Simulation summary

Formula; Symmetry; System; Theory; Result
Rb4Au7Sn2; R-3m; +0.75% uniaxial strain along [0001]; r²SCAN; "N(E) within ~0.4 eV of E_F 0.244 states/eV per atom; strain-induced change in total energy 0.209 meV atom⁻¹; uniaxial stress (+ tensile, − compressive) 0.308 GPa"
Ca2GdGaAs3; Pnma; -; PBE+U; heat of formation -0.98 eV per atom